Calculated properties

Within LAK on r²SCAN geometries, an O atom (bonded to 2 Ga and 1 Zn; 3.93 Å from the defect) at interstitial H (charge -1; as a hydroxyl; nearest metals Ga at 2.4 Å, In at 2.6 Å, In at 2.8 Å, Ga at 2.8 Å and In at 2.8 Å) in low-density amorphous structure of InGaZnO4 at 5.53 grams per cubic centimetre (remark: such values missed their lab check; a learned potential made the glass; the structure isn't a minimum in HSE06; metals trap two of the electrons, and in HSE06 such forms are almost never as stable as charge +1; includes a lasting rearrangement of the glass) is found to have a ¹⁷O C_Q of 4.72 MHz.